Compound & Space group & Method & Formation energy [eV per atom] \\
\hline
ordered ZnS₀.₂₅Te₀.₇₅ & Amm2, #38 & PBEsol & -0.46 \\
LiGeN & P63mc & PBEsol & -0.41 \\
GaAlInSc₂N₅ & Cm, #8 & SCAN+rVV10 & -1.17 \\
In₄Cu & Pm3̄m, #221 & r²SCAN & 0.13 \\
Ag₂Pd₄La & I4/mmm, #139 & PBEsol & -0.41 \\
Li₂Cs₂SSe & P4mm, #99 & PET-MAD-S 1.6 (machine-learned potential) & -1.40 \\
AlYScN₃ & P3̄m1, #164 & LDA & -1.85 \\
AuLa₂Ca & R3̄m, #166 & PBEsol & -0.23 \\